First-principles data

surface-fluorinated monoclinic HfO2(001) bearing 7.6 bridging fluorine atoms per square nanometer, surface Hf atom (bonded to 3 O and 2 F, and to F of the adsorbate; 1.2 Å below the adsorbate-free surface's top heavy atom) beside reacted NF3 (split into NO (with O from the slab, with no bond to the surface) and 3 × F (on Hf)), θ = 0.95 nm⁻² by PBEsol ΔSCF on r2SCAN+rVV10 geometries (remark: its lab check passed, but had no case like this; one of several forms of this termination; the surface is metastable, as it has a lower form; other products may be lower; less sure for a transition metal in a compound) => Hf 4f7/2 binding energy shift relative to the substrate peak 0.97 eV